Computed values

In2HgTe2 in P2_1/m
functional: r2SCAN+rVV10
D_calc: 7.55 g/cm3
energy above the convex hull of competing phases: 86 meV atom⁻¹
crystal binding energy relative to isolated atoms: 2.47 eV/atom
total DOS at the Fermi energy: 0.35 per eV per atom

MoLa2O6 in I4_1/acd
functional: DFT-r2SCAN
D_calc: 5.78 g/cm3
energy above the convex hull of competing phases: -56 meV atom⁻¹
crystal binding energy relative to isolated atoms: 6.57 eV/atom

L12 Pt3Mn in Pm-3m
functional: DFT-r2SCAN
D_calc: 17.79 g/cm3
energy above the convex hull of competing phases: -40 meV atom⁻¹
crystal binding energy relative to isolated atoms: 5.56 eV/atom
total DOS at the Fermi energy: 0.72 per eV per atom

Mo3W2Nb4 in P-3m1
functional: DFT-r2SCAN
D_calc: 11.39 g/cm3
energy above the convex hull of competing phases: 20 meV atom⁻¹
crystal binding energy relative to isolated atoms: 6.58 eV/atom
total DOS at the Fermi energy: 0.50 per eV per atom

GaCuSr2O3S in P4/nmm
functional: DFT-r2SCAN
D_calc: 5.50 g/cm3
energy above the convex hull of competing phases: 15 meV atom⁻¹
crystal binding energy relative to isolated atoms: 4.94 eV/atom

InMg2Ge2 in P4/mbm
functional: DFT-r2SCAN
D_calc: 4.91 g/cm3
energy above the convex hull of competing phases: 184 meV atom⁻¹
crystal binding energy relative to isolated atoms: 2.74 eV/atom
total DOS at the Fermi energy: 0.31 per eV per atom

Nd2O2Se in P-3m1
functional: HSE06+D3
D_calc: 7.05 g/cm3
energy above the convex hull of competing phases: -121 meV atom⁻¹

baddeleyite-type TaON
functional: optB86b-vdW
D_calc: 10.89 g/cm3
energy above the convex hull of competing phases: -80 meV atom⁻¹

ZrAl2Ge in I4/mmm
functional: r2SCAN+rVV10
D_calc: 5.26 g/cm3
energy above the convex hull of competing phases: 30 meV atom⁻¹
crystal binding energy relative to isolated atoms: 4.87 eV/atom
total DOS at the Fermi energy: 0.40 per eV per atom

Li3CuV4O12 in C2
functional: r2SCAN+rVV10
D_calc: 3.38 g/cm3
energy above the convex hull of competing phases: 19 meV atom⁻¹
crystal binding energy relative to isolated atoms: 5.54 eV/atom

Mg5NdSb4 in P-3m1
functional: r2SCAN+rVV10
D_calc: 4.63 g/cm3
energy above the convex hull of competing phases: 12 meV atom⁻¹
total DOS at the Fermi energy: 0.23 per eV per atom

Tl3Mn2F7 in I4/mmm
functional: DFT-r2SCAN
D_calc: 7.17 g/cm3
energy above the convex hull of competing phases: 9 meV atom⁻¹
crystal binding energy relative to isolated atoms: 3.98 eV/atom

InRh3 in P6_3/mmc
functional: DFT-r2SCAN
D_calc: 11.64 g/cm3
energy above the convex hull of competing phases: 56 meV atom⁻¹
crystal binding energy relative to isolated atoms: 4.88 eV/atom
total DOS at the Fermi energy: 0.62 per eV per atom

inverse trirutile Cr2WO6 in P42/mnm
functional: r2SCAN+U
D_calc: 6.81 g/cm3
energy above the convex hull of competing phases: -19 meV atom⁻¹
measured: density = 6680 kg/m³

triclinic CaSi2O5
functional: DFT-r2SCAN
D_calc: 3.55 g/cm3
energy above the convex hull of competing phases: 62 meV atom⁻¹
crystal binding energy relative to isolated atoms: 6.32 eV/atom

Zr2CSb in P63/mmc
functional: DFT-r2SCAN
D_calc: 7.28 g/cm3
energy above the convex hull of competing phases: 13 meV atom⁻¹
crystal binding energy relative to isolated atoms: 6.29 eV/atom
total DOS at the Fermi energy: 0.50 per eV per atom

LaMoO3 in Pnma
functional: r2SCAN+U
D_calc: 6.98 g/cm3
energy above the convex hull of competing phases: -72 meV atom⁻¹

Bi2TeS2 in R3m
functional: r2SCAN+rVV10
D_calc: 7.02 g/cm3
energy above the convex hull of competing phases: 21 meV atom⁻¹
crystal binding energy relative to isolated atoms: 3.10 eV/atom

Cd3Te2S in P3m1
functional: DFT-r2SCAN
D_calc: 5.44 g/cm3
energy above the convex hull of competing phases: 46 meV atom⁻¹
crystal binding energy relative to isolated atoms: 2.39 eV/atom

SnP2S6 in R3
functional: r2SCAN+rVV10
D_calc: 3.04 g/cm3
energy above the convex hull of competing phases: -48 meV atom⁻¹
crystal binding energy relative to isolated atoms: 3.60 eV/atom

orthorhombic Mo3Fe2O12
functional: r2SCAN+U
D_calc: 3.49 g/cm3
energy above the convex hull of competing phases: -12 meV atom⁻¹

V6Ni11O26 in P-1
functional: r2SCAN+U
D_calc: 5.03 g/cm3
energy above the convex hull of competing phases: 34 meV atom⁻¹

HfMgN2 in I4_1/amd
functional: r2SCAN+rVV10
D_calc: 8.65 g/cm3
energy above the convex hull of competing phases: -158 meV atom⁻¹
crystal binding energy relative to isolated atoms: 6.27 eV/atom

In2Ca6O in Fm-3m
functional: DFT-r2SCAN
D_calc: 3.29 g/cm3
energy above the convex hull of competing phases: 46 meV atom⁻¹
crystal binding energy relative to isolated atoms: 3.25 eV/atom
total DOS at the Fermi energy: 0.50 per eV per atom